MoVS₂Se₂ (space group P6̄m2, hexagonal), neutral molybdenum-on-selenium antisite (Mo_Se), relative to the pure elements, supercell of 24 atoms by MACE-MPA-0 (machine-learned potential) (remark: doubtful: it includes the strain energy of another functional's geometry) => formation enthalpy 3.57 eV
titanium trialuminide (space group I4/mmm, tetragonal), gold at the aluminum position (Au_Al) (site 5 of 5), 4.17% Au doping by DFT (r2SCAN) => cell parameter a 3.861 angstrom, c lattice constant 33.57 angstrom, average distance from the impurity site to the 12 nearest atoms 2.822 angstrom, relative change in volume per atom 0.291 %
LaScZn₂(1 1 0) surface (space group P4/mmm, tetragonal), 4.9 Å thick film by HSE12s => theoretical energy band gap 0.00 eV
Fe4Zn3, (001) film, about 10 Å thick ({100} on the underlying cubic axes) by SCAN+rVV10 (remark: doubtful) => vacuum work function 4.30 eV